Formula	Symmetry	System	Theory	q_Bader(N) averaged over 2 atoms 3.7 Å from the defect center [e]	Bader atomic charge at a single Al site (distance to defect centre: 5.2 Å) [e]
wurtzite AlN	P63mc, hexagonal	complex formed by the hydrogen interstitial and a beryllium-on-aluminum substitution, net charge 0 e	r²SCAN	-2.40	2.40